{"formula": "(001) rock-salt lithium chloride surface", "case": "7.6 Å thin film", "xc": "DFT-PBEsol", "CBM depth below vacuum [eV]": 1.20}
{"formula": "(11-20) ordered Mg0.5Zn0.5O surface", "sg": "R3m", "case": "6.5 Å thin film", "xc": "HSEsol", "CBM depth below vacuum [eV]": 3.27}
{"formula": "WMoS4", "case": "sheet, under +2% of biaxial strain in its plane", "xc": "vdW-DF2", "CBM depth below vacuum [eV]": 4.79}
{"formula": "TlTaS3 (thallium tantalum sulfide)", "sg": "Pnma", "case": "(010) surface, 5.3 Å thin film", "xc": "DFT-PBE", "CBM depth below vacuum [eV]": 4.92}
{"formula": "rock-salt PbTe", "sg": "Fm-3m", "case": "(110) surface, 11.4 Å film", "xc": "DFT-PBEsol", "CBM depth below vacuum [eV]": 4.31, "experiment": "PbTe (Fm-3m): electron affinity 4.7 eV"}
{"formula": "gallium telluride (GaTe)", "sg": "R3m", "case": "isolated sheet, 2-layer", "xc": "DFT (LDA)", "remark": "doubtful", "CBM depth below vacuum [eV]": 4.21}
{"formula": "ordered AlTe0.5Se0.5", "sg": "R3m", "case": "isolated sheet, 3-layer", "xc": "LDA+SOC", "remark": "doubtful", "CBM depth below vacuum [eV]": 4.44}
{"formula": "(11-20) ordered Cd0.5Hg0.5Te surface", "sg": "R3m", "case": "7.1 Å thin film", "xc": "rSCAN", "CBM depth below vacuum [eV]": 4.14}
{"formula": "(11-20) ZnCd2Se2Te surface", "sg": "P3m1", "case": "4.4 Å thin film", "xc": "DFT-r2SCAN", "CBM depth below vacuum [eV]": 3.48}
{"formula": "Sc2TiSiO7", "sg": "Cm", "case": "(010) surface, 4.3 Å film", "xc": "DFT (LDA)", "CBM depth below vacuum [eV]": 2.38}
{"formula": "KCaCO3F", "case": "film with its surfaces parallel to the (11-20) planes, approximately 8 Å thick", "xc": "DFT-HSE06", "CBM depth below vacuum [eV]": 1.56}
{"formula": "LiGaSe2", "sg": "R3m", "case": "(11-20) surface, 4.1 Å film", "xc": "DFT-PBE", "CBM depth below vacuum [eV]": 3.68}
{"formula": "Li2HCl", "sg": "R-3m", "case": "(11-20) surface, 8.3 Å film", "xc": "DFT-r2SCAN", "CBM depth below vacuum [eV]": 1.37}
{"formula": "Cu2GeSe3", "sg": "Cc", "case": "(010) surface, 11.7 Å film", "xc": "DFT-PBEsol", "CBM depth below vacuum [eV]": 4.74}
{"formula": "thallium iodide (TlI)", "case": "film with its surfaces parallel to the (110) planes, roughly 15 Å in thickness, outermost Tl sites occupied by Rb", "xc": "DFT-PBEsol", "CBM depth below vacuum [eV]": 2.96}
{"formula": "(110) zinc-blende indium antimonide surface", "case": "4.7 Å thin film", "xc": "PW91", "CBM depth below vacuum [eV]": 3.59, "experiment": "electron affinity 4.59 eV (single crystal, (110) face, photoelectric threshold minus gap)"}
{"formula": "magnesium germanium nitride (MgGeN2)", "sg": "P3m1", "case": "(11-20) surface, 6.4 Å thin film", "xc": "PBEsol+D3", "CBM depth below vacuum [eV]": 3.88}
{"formula": "BN", "sg": "P-6m2", "case": "sheet, 3 layers", "xc": "rev-vdW-DF2", "CBM depth below vacuum [eV]": 1.56, "experiment": "BN (cubic, F-43m): electron affinity -0.3 eV"}
{"formula": "Ga4Te2SeS", "sg": "Cm", "case": "sheet, 1 layer", "xc": "DFT (LDA)", "CBM depth below vacuum [eV]": 4.22}
{"formula": "indium monosulfide (InS)", "sg": "P-6m2", "case": "isolated sheet, 2-layer", "xc": "r²SCAN+D3(BJ)", "CBM depth below vacuum [eV]": 4.51}
{"formula": "K2PbSiTe4", "sg": "C2/m", "case": "(010) surface, 8.4 Å film", "xc": "DFT-PBE", "CBM depth below vacuum [eV]": 3.22}
{"formula": "(100) ordered Ge0.5Si0.5O2 surface", "sg": "C2/m", "case": "8.7 Å thin film", "xc": "PBEsol+D3(BJ)", "CBM depth below vacuum [eV]": 6.11}
{"formula": "zirconium silicate (ZrSiO4)", "case": "film with its surfaces parallel to the (001) planes, approximately 13 Å thick", "xc": "HSE06@PBE", "CBM depth below vacuum [eV]": 2.45}
{"formula": "InGaAs2", "sg": "P3m1", "case": "(11-20) surface, 10.4 Å film", "xc": "DFT-PBEsol", "CBM depth below vacuum [eV]": 4.09}